Calculated properties

* CFO3RbSr (P-6m2, no. 187): r2SCAN ε_elec from r2SCAN 2.31
* NbNiP (Pnma, no. 62): r²SCAN, from the optical spectrum conduction-electron plasma energy 2.29 eV